First-principles data

When the ligand transfer F* + HCl → Cl* + HF, which hands Cl to a top Zr atom (originally bonded to 5 F and 3 O) on surface-fluorinated monoclinic ZrO₂(-111) (F coverage: 18.0 atoms/nm²) (1.33 nm² cell) is calculated with r2SCAN+rVV10 (remark: the ligand ends on another atom; the starting site has a lower form; the surface is metastable, as it has a lower form), the Cl-Zr distance in the product between the atoms that were meant to bond is 4.28 Å.
When the etch step *W + *F → WF(g) (the W is an adatom, and takes F from the terrace) on W(110) with a terrace F density of 0.9 per nm² (1.13 nm² cell) is calculated with RPBE//r2SCAN+rVV10 (remark: not checked against measurements; a higher saddle may lie on the way; the saddle may be that of another motion), the activation barrier is 0.24 eV.
We ran r2SCAN+rVV10 on the reaction Ru(EtCp)2 → Ru(EtCp)* + EtCp* (Ru(EtCp)2 = bis(ethylcyclopentadienyl)ruthenium) at a full inhibitor layer of aniline (bound by aniline → C6H6N* + ½ H2; 5.4 per nm²), less one molecule per cell, on bare (111) face of copper (1.48 nm² cell) (remark: not checked against measurements; a surface atom is drawn up, over an unknown barrier; the top may be a constrained point on the way into the layer) and found that its transition-state energy (relative to the separated reactants) is 4.72 eV and its shift of the transition-state energy by the inhibitor (inhibited less uninhibited surface, each at its best site) is 4.86 eV.
When gaseous IrCp(CO)2 (name: dicarbonyl(cyclopentadienyl)iridium) is calculated with r2SCAN-D4//ωB97X-D3(BJ) (remark: not checked against measurements), the vertical ionization energy is 7.63 eV, the adiabatic ionization energy is 7.49 eV, the adiabatic electron affinity is 0.46 eV and the anion vertical detachment energy is 1.36 eV.
We ran B2GP-PLYP-D3(BJ)//ωB97X-D3(BJ) on the gas-phase electron-impact dissociative ionization Ga(NCO)₃ + e⁻ → NCO⁺ + Ga(NCO)₂ + 2e⁻ (remark: not checked against measurements) and found that its thermochemical threshold energy at 0 K is 16.06 eV.
We ran DFT (PBEsol) on the band of the Si-Si stretch of SiH bonded to two Cl and Si (mixed with the motion of the slab's own bonds; symmetric Si-Cl stretch of Cl bonded to Si; one mode per cell) at the reacting site after the step SiH2Cl2(g) → SiHCl2* + H* (at the two atoms of one dimer (bare Si and bare Si)) on clean Si0.5Ge0.5(001)-2×1 (2.5 nm² cell) (remark: not checked against measurements; the product may have lower forms) and found that its infrared intensity (per cell, field normal to the surface) is 4.2 km/mol.
We ran transition-state theory on ωB97M(2)//PBE0-D3(BJ) with Lindemann falloff on the gas-phase reaction IrO2 → Ir + O2 (remark: the same calculation in ωB97M-V missed its lab check on main-group rates; the saddle lies below the separated products; far from the other functionals; spin-orbit coupling is treated only roughly) and found that its log10 of the rate constant in s⁻¹ (300 °C, in 100 Pa of N2) is -37.1.
When gaseous GaCl2(OtBu) is calculated with PBE0-D3(BJ), the dipole moment is 2.40 D, the HOMO energy is -8.42 eV, the computed HOMO-LUMO gap is 6.89 eV, the zero-point energy is 337.3 kJ/mol, the standard entropy at 298 K is 438 J/(mol K) and the harmonic wavenumber of the strongest infrared band is 998 cm-1.